Simulation summary

Crystal  Theory  Remark  Forward barrier Ea,fwd, referenced to the adsorbed reactant [eV]
loss of one H atom from adsorbed CH3NH to the Mo(110) surface, leaving CH2NH* and H*  RPBE//rev-vdW-DF2  -  0.74
ligand-dissociation step Ru(cyclo[CCH2CH2CHCHCH2CH2CH])* ⟶ Ru* + cyclo[CCH2CH2CHCHCH2CH2CH]* at the Ru(0001) surface  rev-vdW-DF2  this method missed its lab check; only an estimate, as no saddle converged  1.02